First-principles data

Ta4Al5 (space group I4/mmm), neutral hydrogen in an interstitial position (H_i), 27-atom cell, Ta-rich by hybrid DFT (HSE06) (remark: doubtful: it includes the strain energy of another functional's geometry) -> E_f 0.23 eV
Sc4Ag2InAl (space group R-3m) by DFT-PBEsol -> DOS within ~0.2 eV of EF 0.866 states/eV per atom, GH 34.92 GPa, Young's modulus (Voigt–Reuss–Hill average) 92.15 GPa, elastic stiffness coefficient c11 150.7 GPa, elastic stiffness coefficient c12 59.36 GPa, elastic stiffness coefficient c13 46.15 GPa
WCo4Al (space group P-3m1), (10-10) facet, 12.0 Å film by hybrid DFT (HSE06) -> workfunction 4.44 eV
ZrNbRu2 (space group P4/mmm) by hybrid DFT (HSE06) -> DOS within ~0.4 eV of EF 0.621 states/eV per atom
Ga4Al2N5P (space group Cm), neutral gallium vacancy (V_Ga) (site 3 of 4), 36-atom cell by DFT (LDA) -> max. atomic spin moment ms 0.399 Bohr magnetons
CaRuGa2 (space group R-3m) by DFT (r2SCAN) -> lattice parameter along the a axis 4.197 Å, lattice constant c 15.78 Å
AgIr2Cu21 (space group P2/m) by PET-MAD-S 1.6 (machine-learned potential) -> mean atomic volume 12.0 Å³/atom
K2NaNbSe4, thin (100)-oriented layer, about 12 Å thick (on the ordered crystal's own axes) by DFT-PBEsol -> CBM depth below vacuum 4.00 eV